Calculated properties

Q: What does r2SCAN with HSE06 band edges give for V on U's site in UO2Cl2 (Pnma)?
A: The E_ZPL (electron capture, initial charge 0) is 1.84 eV, the structural relaxation energy after a defect of charge 0 captures an electron is 1.19 eV, the peak photon energy emitted if electron capture by the 0 charge state is radiative is 0.65 eV and the emission FWHM at 300 K for electron capture in charge state 0 is 0.60 eV.